DFT results

a parallel bilayer of HfSe2 on GaSe midway between AbbA BcA and AbbA CaB stacking, sites lettered from the bottom, anions in capitals, strained to a common lattice by HSE06-D3(BJ) on r2SCAN+rVV10 geometries (remark: not checked against measurements) => change in electrostatic potential from the bottom vacuum to the top vacuum -12.5 mV
bilayer of MoSSe (Se-Mo-S from the bottom) on WSe2 midway between AbA BcB and AbA CaC stacking, stacking written from the bottom layer up, anion sites capitalized, lattice mismatch fully accommodated by strain by HSE06-D3(BJ) on r2SCAN+rVV10 geometries (remark: not checked against measurements) => change in electrostatic potential from the bottom vacuum to the top vacuum -791.9 mV
parallel bilayer of WSi2N4 on MoSi2N4 in AbBcBbA AbBcBbA stacking, stacking written from the bottom layer up, anion sites capitalized, lattice mismatch fully accommodated by strain by HSE06-D3(BJ) on r2SCAN+rVV10 geometries (remark: not checked against measurements) => change in electrostatic potential from the bottom vacuum to the top vacuum 0.6 mV
bilayer of WSSe (Se-W-S from the bottom) on MoSSe (S-Mo-Se from the bottom) in AbA CbC stacking, stacking written from the bottom layer up, anion sites capitalized, lattice mismatch fully accommodated by strain by optB86b-vdW (remark: not checked against measurements) => change in electrostatic potential from the bottom vacuum to the top vacuum 54.7 mV, rigid-layer shear (C) mode frequency 10.2 cm-1, rigid-layer LBM frequency 26.9 cm-1
a parallel bilayer of WS2 in AbA BcB stacking, at -2% biaxial strain, sites lettered from the bottom, anions in capitals by rev-vdW-DF2 (remark: not checked against measurements) => change in electrostatic potential from the bottom vacuum to the top vacuum -53.8 mV, rigid-layer shear (C) mode frequency 17.2 cm-1, rigid-layer LBM frequency 29.4 cm-1, VB1–VB2 splitting at K 61 meV, average electrostatic potential at the top-layer atoms relative to the bottom-layer atoms -52.4 mV
a parallel bilayer of GaSe-type AlS on H-MoTe2 in AbA CaaC stacking, sites lettered from the bottom, anions in capitals, strained to a common lattice by HSE06-D3(BJ) on r2SCAN+rVV10 geometries (remark: not checked against measurements) => change in electrostatic potential from the bottom vacuum to the top vacuum 62.0 mV
an antiparallel bilayer of BN in Ab Ba stacking, sites lettered from the bottom, anions in capitals by rev-vdW-DF2 in Quantum ESPRESSO on VASP's geometries (remark: not checked against measurements) => change in electrostatic potential from the bottom vacuum to the top vacuum 0.0 mV
a parallel bilayer of Bi2Se3 on InSe in AbbA CaBcA stacking, sites lettered from the bottom, anions in capitals, strained to a common lattice by rev-vdW-DF2 (remark: not checked against measurements) => change in electrostatic potential from the bottom vacuum to the top vacuum 1.4 mV, rigid-layer shear (C) mode frequency 12.4 cm-1, rigid-layer LBM frequency 21.6 cm-1
1L SnS₂ on 1L GaSe with parallel alignment and AbbA-CaB stacking order, stacking written from the bottom layer up, anion sites capitalized, lattice mismatch fully accommodated by strain by rev-vdW-DF2 (remark: not checked against measurements) => change in electrostatic potential from the bottom vacuum to the top vacuum -77.0 mV, rigid-layer shear (C) mode frequency 15.8 cm-1, rigid-layer LBM frequency 28.4 cm-1
parallel bilayer of HfS2 on H-MoTe2 in AbA CaB stacking, stacking written from the bottom layer up, anion sites capitalized, lattice mismatch fully accommodated by strain by HSE06-D3(BJ) on r2SCAN+rVV10 geometries (remark: not checked against measurements) => change in electrostatic potential from the bottom vacuum to the top vacuum 60.3 mV
MoSSe-on-MoSe₂ heterobilayer in AbA BaB registry (Se-Mo-S with Se at the interface), stacking written from the bottom layer up, anion sites capitalized, lattice mismatch fully accommodated by strain by HSE06-D3(BJ) on r2SCAN+rVV10 geometries (remark: not checked against measurements) => change in electrostatic potential from the bottom vacuum to the top vacuum -772.1 mV
antiparallel bilayer of SnS2 on HfS2 midway between AbC AcB and AbC BaC stacking, stacking written from the bottom layer up, anion sites capitalized, lattice mismatch fully accommodated by strain by optB86b-vdW (remark: not checked against measurements) => change in electrostatic potential from the bottom vacuum to the top vacuum -3.6 mV
R-stacked WS₂(top)/MoS₂(bottom) bilayer in the AbA CaC registry, stacking written from the bottom layer up, anion sites capitalized, lattice mismatch fully accommodated by strain by optB86b-vdW (remark: not checked against measurements) => change in electrostatic potential from the bottom vacuum to the top vacuum 93.0 mV, rigid-layer shear (C) mode frequency 19.8 cm-1, rigid-layer LBM frequency 32.9 cm-1
AcBbA BcCaB-stacked α-In₂Se₃ bilayer with the fourfold-coordinated sides facing inward, strain: -4% biaxial, stacking order: bottom → top, anions: uppercase by HSE06-D3(BJ) on r2SCAN+rVV10 geometries (remark: not checked against measurements; a layer's own planes slip at some shifts, so it may keep its form only by symmetry) => change in electrostatic potential from the bottom vacuum to the top vacuum -8.1 mV
3-layer stack of GaS in AbbA BccB CbbC stacking, stacking written from the bottom layer up, anion sites capitalized by HSE06-D3(BJ) on r2SCAN+rVV10 geometries (remark: not checked against measurements) => change in electrostatic potential from the bottom vacuum to the top vacuum -7.0 mV, 2D sheet polarization normal to the plane (positive toward the top) -0.062 pC/m
a bilayer of H-WSTe (S-W-Te from the bottom) on WSe2 in AbA BcB stacking, sites lettered from the bottom, anions in capitals, strained to a common lattice by optB86b-vdW (remark: not checked against measurements) => change in electrostatic potential from the bottom vacuum to the top vacuum 1273.4 mV, rigid-layer shear (C) mode frequency 16.1 cm-1, rigid-layer LBM frequency 26.0 cm-1
parallel bilayer of boron phosphide on WS2 midway between AbA Bc and AbA Ca stacking, stacking written from the bottom layer up, anion sites capitalized, lattice mismatch fully accommodated by strain by rev-vdW-DF2 (remark: not checked against measurements) => change in electrostatic potential from the bottom vacuum to the top vacuum 166.8 mV
van der Waals stack of two identically oriented H-MoTe₂ monolayers arranged as AbA BcB, at 0.5 GPa vertical pressure, sites listed from the bottom up, capitals for anions by rev-vdW-DF2 (remark: not checked against measurements) => change in electrostatic potential from the bottom vacuum to the top vacuum -66.0 mV, rigid-layer shear (C) mode frequency 17.8 cm-1, rigid-layer LBM frequency 27.4 cm-1, VB1–VB2 splitting at K 78 meV, average electrostatic potential at the top-layer atoms relative to the bottom-layer atoms -62.0 mV
0°-aligned WSe₂/WSe₂ bilayer (bottom layer AbA, top layer BcB), strain: +2% biaxial, stacking order: bottom → top, anions: uppercase by HSE06-D3(BJ) on r2SCAN+rVV10 geometries (remark: not checked against measurements) => change in electrostatic potential from the bottom vacuum to the top vacuum -50.8 mV
ZrS₂ on GaSe (antiparallel heterobilayer, AbbA CbA stacking), stacking written from the bottom layer up, anion sites capitalized, lattice mismatch fully accommodated by strain by HSE06-D3(BJ) on r2SCAN+rVV10 geometries (remark: not checked against measurements) => change in electrostatic potential from the bottom vacuum to the top vacuum -16.8 mV
bilayer of H-MoSTe (S-Mo-Te from the bottom) on WSe2 in AbA BcB stacking, stacking written from the bottom layer up, anion sites capitalized, lattice mismatch fully accommodated by strain by HSE06-D3(BJ) on r2SCAN+rVV10 geometries (remark: not checked against measurements) => change in electrostatic potential from the bottom vacuum to the top vacuum 1443.7 mV
parallel bilayer of CdI2-type CaCl2 on InSe midway between AbbA BcA and AbbA CaB stacking, stacking written from the bottom layer up, anion sites capitalized, lattice mismatch fully accommodated by strain by optB86b-vdW (remark: not checked against measurements) => change in electrostatic potential from the bottom vacuum to the top vacuum 94.2 mV
parallel bilayer of PtS2 on GaS midway between AbbA BcA and AbbA CaB stacking, stacking written from the bottom layer up, anion sites capitalized, lattice mismatch fully accommodated by strain by HSE06-D3(BJ) on r2SCAN+rVV10 geometries (remark: not checked against measurements) => change in electrostatic potential from the bottom vacuum to the top vacuum -85.4 mV
antiparallel bilayer of SnS2 on H-MoTe2 midway between AbA BaC and AbA CbA stacking, stacking written from the bottom layer up, anion sites capitalized, lattice mismatch fully accommodated by strain by HSE06-D3(BJ) on r2SCAN+rVV10 geometries (remark: not checked against measurements) => change in electrostatic potential from the bottom vacuum to the top vacuum -36.3 mV